First-principles data

Within r2SCAN, TlBi2O4Br [P4/mmm] is found to have an EFG tensor eigenvalue Vzz for Tl of -3.85 ×10²¹ V/m², an electric field gradient asymmetry η at the thallium nucleus of 0.00, an EFG tensor eigenvalue Vzz for Bi of -22.8 ×10²¹ V/m², an electric field gradient asymmetry η at the bismuth nucleus of 0.00, a Bi NQCC (absolute value) of 233 MHz and a highest ν_NQR(Bi) of 38.8 MHz.

Within r2SCAN, zinc chloroborate boracite is found to have a bulk modulus B0 of 151 GPa.